First-principles data

Crystal & Symmetry & Case & Method & Remark & Result \\
\hline
NbZrSe$_{4}$ & #10 & - & DFT-r2SCAN & - & density of states within about 0.2 eV of the Fermi level 0.428 states/eV per atom \\
YAl & - & (001) film, about 11 Å thick, with Si for the outermost Al & DFT-PBEsol & - & density of states within about 0.2 eV of the Fermi level 0.912 states/eV per atom \\
FeCoZn & - & (110) film, about 10 Å thick, with Rh for the outermost Co & DFT-r2SCAN & - & density of states within about 0.2 eV of the Fermi level 0.494 states/eV per atom; spin polarisation near the Fermi level -36.59 %; largest spin moment on one atom 3.042 μB \\
CuAgSr (100) & #119 & d$_{slab}$ = 4.3 Å & DFT-r2SCAN & doubtful & density of states within about 0.2 eV of the Fermi level 0.330 states/eV per atom \\
SnCo$_{2}$Zr$_{2}$ (100) & #127 & d$_{slab}$ = 3.5 Å & MGGAC & - & density of states within about 0.2 eV of the Fermi level 0.833 states/eV per atom \\
GaIrSrBa (11$\bar{2}$0) & #160 & d$_{slab}$ = 4.3 Å & DFT-r2SCAN & doubtful & density of states within about 0.2 eV of the Fermi level 0.645 states/eV per atom \\
Pd8Cu & I4/mmm & (110) surface, 5.8 Å film & DFT-PBEsol & - & density of states within about 0.2 eV of the Fermi level 1.721 states/eV per atom \\
Cu$_{2}$Pt$_{2}$Co (11$\bar{2}$0) & #160 & d$_{slab}$ = 6.7 Å & DFT-HSE06 & - & density of states within about 0.2 eV of the Fermi level 0.252 states/eV per atom; spin polarisation near the Fermi level -2.46 %; largest spin moment on one atom 2.326 μB \\
Co2Ge & - & (100) film, about 7 Å thick, with Ir for the outermost Co & HISS & - & density of states within about 0.2 eV of the Fermi level 0.177 states/eV per atom; spin polarisation near the Fermi level 38.33 %; largest spin moment on one atom 1.916 μB \\
AgScGe (10$\bar{1}$0) & #189 & d$_{slab}$ = 7.9 Å & DFT-r2SCAN & - & density of states within about 0.2 eV of the Fermi level 0.513 states/eV per atom \\
Al$_{8}$In (100) & #139 & d$_{slab}$ = 4.4 Å & DFT-HSE06 & - & density of states within about 0.2 eV of the Fermi level 0.481 states/eV per atom \\
InGaAsSb & P4mm & (110) surface, 10.8 Å film & DFT-PBEsol & - & density of states within about 0.2 eV of the Fermi level 0.296 states/eV per atom \\
LaYRuCu & F-43m & (110) surface, 9.8 Å film & r²SCAN+SOC & doubtful & density of states within about 0.2 eV of the Fermi level 0.661 states/eV per atom \\
Hf$_{2}$S (11$\bar{2}$0) & #164 & d$_{slab}$ = 8.5 Å & HISS+SOC & - & density of states within about 0.2 eV of the Fermi level 0.360 states/eV per atom \\
Bi$_{2}$CuY (100) & #129 & d$_{slab}$ = 9.0 Å & DFT (LDA) & - & density of states within about 0.2 eV of the Fermi level 0.456 states/eV per atom \\
Ni3Ti-type Pt$_{3}$Ti (0001) & - & d$_{slab}$ = 4.5 Å & vdW-DF3-opt1 & - & density of states within about 0.2 eV of the Fermi level 1.196 states/eV per atom \\